An In atom (bonded to 7 O at 2.06 to 2.55 Å) in amorphous In-Ga oxide (In:Ga = 2:1) (defect-free, quenched sample 8) was studied in r²SCAN (remark: such values missed their lab check, which had only other elements; a learned potential made the glass; the sign means little, as η is near 1), where its ¹¹⁵In quadrupolar coupling constant C_Q equals 177 MHz and its EFG tensor asymmetry equals 0.91.